DFT results

compound  space group  case  theory  remark  result
In1 N2 Zr3  #194  S(N), 1 of 12 replaced  DFT-r2SCAN  -  density of states within about 0.4 eV of the Fermi level 0.419 states/eV per atom
rocksalt ZrC  #225  Ag(Zr), 1 of 16 replaced  BEEF-vdW  doubtful: it includes the strain energy of another functional's geometry  substitution energy 6.94 eV
InGaPAs  R3m  neutral As vacancy (site 2 of 4), 48-atom cell, from the pure elements  vdW-DF-C09  doubtful: it includes the strain energy of another functional's geometry  formation energy 1.72 eV
Cs2AgCl3  Pnma  neutral Cl vacancy (site 1 of 3), 48-atom cell, from the pure elements  r2SCAN+D3(BJ)  doubtful: it includes the strain energy of another functional's geometry  formation energy 4.05 eV
Al  #139  In(Al), 1 of 36 replaced  DFT-PBEsol  -  density of states within about 0.4 eV of the Fermi level 0.390 states/eV per atom
Ag2 Cu1 Sn1 Te4  #121  H(i)^{×}, cell size N_atoms = 32  DFT-r2SCAN  -  density of states within about 0.4 eV of the Fermi level 0.365 states/eV per atom
Ni5 V1  #12  -  DFT-r2SCAN  -  volume 10.7 Å³ per atom
K3 O9 Ta2 Zr1  #164  O(i)^{×}, cell size N_atoms = 45  SOGGA11  -  density of states within about 0.4 eV of the Fermi level 0.488 states/eV per atom
Bi1 Ni1 Zr1  #216  Cu(Ni), 1 of 8 replaced  DFT-HSE06  -  substitution energy 1.66 eV
Cr3 V2 W1  #65  -  rMS-RPBEl  -  density of states within about 0.2 eV of the Fermi level 0.604 states/eV per atom
As2 Ti1 Zr1  #160  As(Zr)^{×}, cell size N_atoms = 28  DFT-r2SCAN  -  mean outward shift of the defect site's first shell of neighbours -0.010 Å; largest shift of a host atom 0.132 Å
Te  #221  -  PBEsol+D3(BJ)  -  density of states within about 0.4 eV of the Fermi level 0.596 states/eV per atom
Cd1 Ni4 Pr1  #216  Ga(Cd), 1 of 4 replaced  BEEF-vdW  doubtful: it includes the strain energy of another functional's geometry  substitution energy -0.42 eV
K2 La1 O6 Ru1  #225  -  DFT-r2SCAN  -  lattice constant a 8.489 Å
cubic CaSiO3 perovskite  -  Mo(Si), 1 of 8 replaced  DFT-PBEsol  doubtful: differences from other cells or methods may come from unequal k-meshes, smearings or other settings  largest spin moment on one atom 1.071 μB
Mg2 S5 Zn3 (100) surface  #119  film 3.9 angstroms in thickness  DFT (LDA)  -  electron affinity 3.12 eV